Relaxed structures from a DFT study of Cr on Mg's site in MgO (Fm-3m)

They can include metastable forms, forms that only their symmetry keeps from distorting, and reference structures, such as a clean host or a free molecule. Many lattices were held, and may come from another functional. Learned potentials proposed many of the starting structures, and made any amorphous part.

A supercell with the defect (1 Cr, 79 Mg and 80 O atoms, charge +1, net moment 3 μB), relaxed in HSE06:
160
Lattice="4.2038 8.4076 -8.4076 8.4076 8.4076 4.2038 8.4076 -8.4076 4.2038" pbc="T T T"
Mg 4.204 6.291 -6.292
O 6.3 6.311 -6.312
Mg 6.32 8.408 -6.292
O 8.415 2.092 -4.204
Mg 10.495 2.117 -4.204
O 2.102 4.204 -4.204
Mg 4.203 4.202 -4.202
O 6.304 4.204 -4.205
Mg 8.406 4.206 -4.204
O 10.519 4.196 -4.204
O 4.204 6.315 -4.211
Mg 6.308 6.303 -4.202
O 8.407 6.306 -4.207
Mg 10.509 6.309 -4.205
O 6.295 8.408 -4.212
Mg 8.41 8.408 -4.205
O 10.507 8.408 -4.207
O 8.407 10.509 -4.207
Mg 10.509 10.506 -4.205
O 10.519 12.619 -4.204
O 12.611 0 -2.181
Mg 6.306 0 -2.102
O 8.417 0 -2.113
Mg 10.496 0 -2.088
O 2.095 2.096 -2.096
Mg 4.206 2.104 -2.104
O 6.306 2.1 -2.102
Mg 8.406 2.104 -2.1
O 10.515 2.097 -2.108
Mg 12.611 2.117 -2.087
O 14.707 2.096 -2.108
O 4.202 4.204 -2.1
Mg 6.306 4.204 -2.102
O 8.409 4.204 -2.103
Mg 10.508 4.207 -2.1
O 12.611 4.196 -2.112
Mg 14.715 4.206 -2.1
O 6.306 6.307 -2.102
Mg 8.408 6.305 -2.106
O 10.508 6.305 -2.102
Mg 12.61 6.309 -2.101
O 14.713 6.306 -2.101
Mg 6.306 8.408 -2.102
O 8.405 8.408 -2.107
Mg 10.51 8.408 -2.106
O 12.608 8.408 -2.1
Mg 14.709 8.408 -2.102
O 16.823 8.408 -2.09
Mg 8.408 10.511 -2.106
O 10.508 10.51 -2.102
Mg 12.61 10.506 -2.101
O 14.713 10.51 -2.1
Mg 10.507 12.609 -2.101
O 12.611 12.619 -2.112
Mg 14.714 12.609 -2.1
Mg 6.309 -2.103 0
O 8.411 -2.102 -0.001
Mg 10.508 -2.104 0.002
Cr 0 0 0
O 2.022 0 0
Mg 4.229 0 0
O 6.31 0 -0.003
Mg 8.408 0 0.002
O 10.521 0 -0.008
Mg 12.612 0 0.024
Mg 2.116 2.117 0
O 4.197 2.092 0
Mg 6.309 2.103 0
O 8.411 2.102 -0.001
Mg 10.508 2.104 0.002
O 12.612 2.092 -0.007
Mg 14.715 2.104 0.002
Mg 4.206 4.206 0
O 6.307 4.204 0.001
Mg 8.408 4.202 -0.002
O 10.509 4.204 0
Mg 12.611 4.206 0.002
O 14.712 4.204 -0.001
Mg 16.813 4.202 -0.001
Mg 6.304 6.303 -0.002
O 8.407 6.316 0.007
Mg 10.511 6.304 -0.002
O 12.608 6.306 0.001
Mg 14.71 6.305 0
O 16.822 6.315 0
Mg 18.903 6.291 0
Mg 8.407 8.408 -0.025
O 10.497 8.408 0.008
Mg 12.611 8.408 -0.002
O 14.709 8.408 0.002
Mg 16.791 8.408 0
O 18.997 8.407 0
Mg 10.511 10.511 -0.002
O 12.608 10.509 0.001
Mg 14.71 10.511 0
O 4.204 -4.204 2.102
Mg 6.305 -4.201 2.1
O 8.408 -4.211 2.112
Mg 10.512 -4.201 2.1
Mg 4.206 -2.104 2.103
O 6.306 -2.102 2.1
Mg 8.408 -2.098 2.101
O 10.511 -2.102 2.102
Mg 12.611 -2.103 2.106
O 4.196 0 2.09
Mg 6.31 0 2.102
O 8.411 0 2.1
Mg 10.509 0 2.106
O 12.614 0 2.107
Mg 4.206 2.104 2.103
O 6.306 2.102 2.1
Mg 8.409 2.098 2.101
O 10.511 2.102 2.102
Mg 12.611 2.103 2.106
O 14.713 2.1 2.102
O 4.204 4.204 2.102
Mg 6.304 4.201 2.1
O 8.408 4.211 2.112
Mg 10.512 4.201 2.1
O 12.61 4.204 2.103
Mg 14.713 4.204 2.102
O 16.817 4.204 2.101
O 6.312 6.311 2.108
Mg 8.408 6.291 2.088
O 10.503 6.311 2.108
Mg 12.613 6.304 2.1
O 14.713 6.307 2.102
Mg 16.813 6.303 2.104
O 18.923 6.311 2.096
Mg 10.523 8.408 2.087
O 12.602 8.408 2.112
O 8.407 8.408 2.183
O 8.408 -6.386 4.204
Mg 8.408 -4.178 4.204
O 10.5 -4.211 4.204
O 8.408 -2.099 4.204
Mg 10.51 -2.098 4.205
O 12.612 -2.102 4.207
Mg 8.408 0 4.204
O 10.512 0 4.207
Mg 12.609 0 4.204
O 14.724 0 4.213
O 8.408 2.1 4.204
Mg 10.51 2.098 4.205
O 12.612 2.102 4.207
Mg 14.711 2.104 4.202
O 16.815 2.092 4.211
Mg 8.408 4.178 4.204
O 10.5 4.211 4.204
Mg 12.613 4.202 4.204
O 14.715 4.204 4.205
Mg 16.816 4.206 4.202
Mg 10.524 6.291 4.204
O 12.604 6.316 4.204
O 8.408 6.385 4.204
Mg 12.609 -2.104 6.304
Mg 14.699 0 6.292
Mg 12.609 2.104 6.304
O 14.719 2.096 6.312
Mg 16.815 2.117 6.291
